Computed values

At the rev-vdW-DF2 level, HfTa3In8 (space group I4/mmm) (remark: doubtful: it includes the strain energy of another functional's geometry) shows an energy of mixing from HfIn2 and TaIn2 in the P4/mmm structure of -3.055 meV/atom.